Computed values

- the gas-phase reaction SiCl3(dmae) → SiCl3 + dmae, dmae: 2-dimethylaminoethoxo: a collision-limit estimate on ωB97M-V//PBE0-D3(BJ) (remark: not checked against measurements) log10 of an upper bound on the high-pressure rate constant in s⁻¹ (200 °C) -34.4, log10 of an upper bound on the high-pressure rate constant in s⁻¹ (300 °C) -24.8, log10 of an upper bound on the high-pressure rate constant in s⁻¹ (400 °C) -18.0
- amorphous WO3 with 4.1 OH per nm² (a model of tungsten's native oxide), MoO2Br2 adsorbed, 1.46 nm² cell, gas at 10 Pa: transition-state theory on ωB97M-V//r2SCAN+rVV10 (remark: not checked against measurements; one patch of a glass that a learned potential made) log10 of the equilibrium fractional coverage by the intact molecule, ignoring reactions (250 °C) -6.8
- polar orthorhombic (Pca21) Hf0.5Zr0.5O2 with Sb on 6.25% of the cation sites and compensating vacancies on 1.56% of the O sites, stress-free, one quasi-random Hf15Zr15Sb2O63 cell, lowest unconstrained path found for polarization reversal in 32 formula units: r2SCAN+rVV10 (remark: not checked against measurements) switching barrier 47.3 meV per formula unit
- gaseous AlCl3(PMe3), name: trichloro(trimethylphosphine)aluminium: B2GP-PLYP-D3(BJ)//ωB97X-D3(BJ) (remark: not checked against measurements; the ion is at best metastable) anion vertical detachment energy (the anion is in loosely held pieces) 2.82 eV
- amorphous In-Ga-Zn-O (In:Ga:Zn = 3:1:2), O atom (bonded to 1 In and 2 Ga; 2.21 Å from the defect) at interstitial H (charge -1; as a hydroxyl; nearest metals In at 2.6 Å, In at 2.6 Å, Ga at 2.7 Å, Zn at 2.8 Å and In at 3.1 Å): LAK on r2SCAN geometries (remark: such values missed their lab check; a learned potential made the glass; it may ionize in a larger cell; metals trap two of the electrons, and in HSE06 such forms are almost never as stable as charge +1) quadrupole coupling C_Q of ¹⁷O 5.53 MHz
- isolated neutral Ar–Zn atom pair, zero of energy at infinitely separated atoms, lowest electronic state obtained: scalar-relativistic MP2 (remark: not checked against measurements) interaction energy (0.5 Å apart) 1048.1 eV, interaction energy (0.6 Å apart) 566.7 eV, interaction energy (0.7 Å apart) 318.0 eV, interaction energy (0.8 Å apart) 191.4 eV, interaction energy (0.9 Å apart) 122.2 eV, interaction energy (1 Å apart) 80.80 eV
- the reaction Ti(CH3CH(CH3)O)2(NH)* → Ti(CH3CH(CH3)OH)(CH3CH(CH3)O)N* on N/Ti-terminated TiN(100): rev-vdW-DF2 N-H distance in the transition state (breaking bond) 1.56 Å, O-H distance in the transition state (forming bond) 1.11 Å, magnitude of the transition state's imaginary frequency (rigid slab) 542 cm-1, net Bader charge on the adsorbate in the transition state -0.40 e, zero-point correction to the forward barrier -0.05 eV
- a-InGaZnO4 at a low density of 5.24 g/cm³, Zn atom (neighbours O at 1.87, 1.95 and 1.96 Å; nearest metal Ga at 3.10 Å), no defects, quench #3: HSE06 ΔSCF on r2SCAN geometries (remark: not checked against measurements; a learned potential made the glass) core-level Zn 2p binding-energy shift (relative to its element's mean in the defect-free film) 0.85 eV